| formula | space group | system | method | remark | result |
|---|---|---|---|---|---|
| Pd2PtAl3 | P4/mmm | - | PET-OMat-S (machine-learned potential) | - | Hill shear modulus 47.20 GPa; Young's modulus (Voigt–Reuss–Hill average) 128.7 GPa; C11 186.0 GPa; C12 146.0 GPa; C13 140.4 GPa; C33 192.0 GPa |
| HfZrMoZn | P4mm, No. 99 | - | HSE06 | without LO-TO splitting | top zone-centre optical mode 222 cm⁻¹ |
| gamma-Ge3N4 | Fd-3m | +3% uniaxial strain along [111], other dimensions held | MN15 | - | calculated bandgap 4.9 eV |
| Zn3SeTe2 | P3m1 | - | PET-OMat-S (machine-learned potential) | - | Hill shear modulus 21.98 GPa; Young's modulus (Voigt–Reuss–Hill average) 56.65 GPa; C11 78.98 GPa; C12 30.07 GPa; C13 24.11 GPa; C33 87.99 GPa |
| MgZnGe2O6 | C2/c, No. 15 | - | r²SCAN | - | highest phonon frequency at q = 0 for the cell used in the calculation 842.0 cm⁻¹; mixing energy relative to MgGeO3 and ZnGeO3 in the C2/c structure -2.723 meV per atom |
| Co4S3OCl4 | P3m1, No. 156 | fixed Ir4S3OCl4 cell | BEEF-vdW | doubtful: it relaxed to a cell whose proportions differ from the given one's by over 8% | calculated minimum direct band gap 0.611 eV |
| MgCdGe2P3As | P1, No. 1 | +4.5% uniaxial deformation along [010], cell otherwise fixed | PET-OMAD-S (machine-learned potential) | - | E(ε) − E(0) 13.70 meV per atom; σ (uniaxial, tension positive) 4.187 GPa |
| HfZrSn2Se8 | P-1 | - | HSE06+D3(BJ) | - | calculated bandgap 0.0 eV |